Si-N cleavage reaction in silicon nitride wet etching by aqueous HF2⁻ (model cluster SiF3-NHSiH3), no further explicit waters, etchant at 1 mol/L, associative path; ωB97M-V/SMD//B3LYP-D4 (remark: this method missed its lab check; with so few waters the separated reactants lie too high, so the etchant seems too reactive); ΔEel(separated reactants → reactant complex) -24.0 kJ/mol; electronic energy of the first transition state (Si-F bond formation) relative to the separated reactants -23.1 kJ/mol; relative electronic energy of the first intermediate (adduct, separated reactants = 0) -84.9 kJ/mol; electronic energy of the second transition state relative to the separated reactants (Si-F forms and H transfer) -50.8 kJ/mol; electronic energy of the second intermediate (adduct) relative to the isolated reactants -169.2 kJ/mol; electronic energy change from the isolated reactants to the product complex -125.3 kJ/mol
Ti–O bond cleavage in Ti(OH)3-OTi(OH)3 (a cluster model of TiO2) by OH⁻ in aqueous solution, 3 further explicit waters, etchant at 1 mol/L, hydrolysis; ωB97M-V/SMD//B3LYP-D4 (remark: this method missed its lab check; includes the metal's uptake of water; the metal may hold too few waters; forms with a further bridge, which can be much lower, were left out); ΔEel(separated reactants → reactant complex) -140.5 kJ/mol; electronic activation energy ΔE‡ for breaking the Ti–O bond, referenced to infinitely separated reactants -101.9 kJ/mol; electronic energy change from the isolated reactants to the product complex -108.0 kJ/mol